| Formula | Space group | Theory | Average electron effective mass [m0] |
|---|---|---|---|
| Ba2AlTaO6 (barium aluminum tantalate) | Fm-3m, cubic | GGA-PBEsol | 0.84 |
| AgGaGeO4 | I-4, tetragonal | GGA-PBEsol | 0.30 |